{"formula": "ruthenium substituted for silicon at the coincidence interface between silicon-terminated CoSi2(111) and titanium (0001)", "case": "substituting on the most compressed Si site, one solute atom per 0.86 nm², matched at 7:12 surface cells, rotated by 10.9°, Ti strained by -2.2% and -2.2%", "xc": "r2SCAN meta-GGA", "remark": "not checked against measurements; an idealized interface, with no sites tried inside the Ti; the partner has distorted; the host has moments that may be an artifact; the interface was relaxed in a higher electronic state; an atom of the other material was displaced; the solute relaxes over 1 Å off that site", "impurity segregation energy with respect to a substitutional lattice site in bulk CoSi2 (negative if bound) [eV]": -0.37}
{"formula": "Cu incorporated on the Si sublattice where Si-terminated CoSi2(111) meets N-terminated WC-type TaN(0001) in a coincidence lattice", "case": "substituting for Si 2.5 Å from the interface plane, one solute atom per 0.86 nm², matched at 7:12 surface cells, rotated by 10.9°, TaN strained by -2.2% and -2.2%", "xc": "r2SCAN meta-GGA", "remark": "not checked against measurements; an idealized interface, with no sites tried inside the TaN; a lower structure may exist; the clean interface may be only metastable", "impurity segregation energy with respect to a substitutional lattice site in bulk CoSi2 (negative if bound) [eV]": -0.78}
{"formula": "Ti substituting for Si at the symmetric Σ3 [1-10] tilt grain boundary with (112) boundary plane in fluorite CoSi2", "case": "substituting on the most open Si site, one solute atom per 1.04 nm²", "xc": "r2SCAN meta-GGA", "remark": "not checked against measurements", "impurity segregation energy with respect to a substitutional lattice site in bulk CoSi2 (negative if bound) [eV]": -0.14}
{"formula": "Mn substituting for Co at the coincidence interface of Si-terminated CoSi2(111) with Ru(0001)", "case": "substituting on the most open Co site, one solute atom per 0.86 nm², matched at 7:13 surface cells, rotated by 5.2°, Ru strained by 2% and 2%", "xc": "r2SCAN meta-GGA", "remark": "not checked against measurements; an idealized interface, with no sites tried inside the Ru", "impurity segregation energy with respect to a substitutional lattice site in bulk CoSi2 (negative if bound) [eV]": -1.07}